Simulation summary

8-formula-unit BaTiO$_3$ perovskite supercell with 1 Sr substituted for Ba and 1 Hf for Ti, single SQS cell, stress σ = 0, SG R3m, pseudocubic setting with a ≤ b ≤ c | PBEsol on r²SCAN+rVV10 geometries (remark: not checked against measurements) | mean Z*$_{aa}$(Ba) 2.79 e | mean Born effective charge Z*$_{bb}$ of Ba 2.79 e | mean cc component of the Born effective charge tensor of Ba 2.79 e | mean Z*$_{aa}$(Sr) 2.59 e | mean Born effective charge Z*$_{bb}$ of Sr 2.59 e | mean cc component of the Born effective charge tensor of Sr 2.59 e